{"compound": "Hf0.5Zr0.5O2:Ca (Pca2₁, 3.12% cation-site substitution, 1.56% of O sites vacant for charge balance)", "system": "(001) film at +1% biaxial strain, one quasi-random Zr16Hf15CaO63 cell, lowest unconstrained path found for polarization reversal in 32 formula units", "method": "LDA", "remark": "not checked against measurements; the path passes a structure below both polar states", "ferroelectric switching barrier [meV per formula unit]": 33.4}